Computed values

the Ni adatom on Ni/Si-terminated fluorite NiSi2(110), ideal cut / RPBE (remark: the same calculation in r2SCAN missed its lab check on pure metals' adatoms; which defect holds an off-stoichiometry is unsure; a lower path may exist; this ideal face wouldn't be stable in equilibrium) / Ea of diffusion ⊥ [-110], formation energy included, stoichiometric crystal at 300 °C 2.35 eV
TiN(100) slab, N/Ti-terminated, with adsorbed atomic Br / optB88-vdW//rev-vdW-DF2 (remark: the same calculation in rev-vdW-DF2 missed its lab check) / adsorption energy E_ads (negative = bound) -3.55 eV / energy of formation from HBr(g) and H₂(g) -1.93 eV